DFT results

r2SCAN gives a dilute P solute in CoSn (space group P6/mmm) (remark: it replaces Sn; with a chemical potential of 0.0 eV for the replaced atom) a heat of solution ΔH_sol from the pure element of 0.12 eV.

r2SCAN+rVV10 gives monoclinic YbSnBr4 (space group P2/m, No. 10) a layer thickness between outermost atomic planes of 3.30 Å, an interlayer distance in the bulk crystal of 6.27 Å and a shortest distance between atoms in adjacent layers of 3.83 Å.

r2SCAN+rVV10 with HSE06 band edges predicts that F on Se's site in Bi2Se2S (space group Pnma) (site 4c at 0.22 0.25 0.3) has a (+/0) level relative to the valence band maximum of 1.53 eV and a (+/0) level's depth below the conduction band minimum of 0.00 eV.

r2SCAN predicts that cubic Ba2TiNbO6 (space group Fm-3m, No. 225) has a magnetization M of 0.0 μB per atom.

r2SCAN+rVV10 with HSE06 band edges predicts that an interstitial H atom (H(i)) in monoclinic BaGeSiS4 (space group P2_1/m, No. 11) (at the defect's most favorable μ limit) has an energy of defect formation with the Fermi level at the gap centre of 1.46 eV.

HSE06 predicts that a S substitutional on O paired with a Ge substitutional on Ga (SO–GeGa) in monoclinic gallium sesquioxide (remark: shallow levels aren't counted) has a minimum stable charge of 1 e.

PBE0 predicts that a N substitutional on O paired with an Al substitutional on Si (NO–AlSi) in hafnon (hafnium(IV) silicate) (remark: Al_Si–N_O(+6) has rearranged away from the named sites; Al_Si–N_O(+6) may not be converged; Al_Si–N_O(+4) has rearranged away from the named sites) has a (6+/4+) level relative to the valence band maximum of 0.84 eV.

r2SCAN predicts that a (001) slab of monoclinic Y2Mo3Si4 (space group P2_1/c, No. 14) (terminated by a half-occupied layer of Mo over Y) has a surface energy per unit area of 2.2 J m⁻².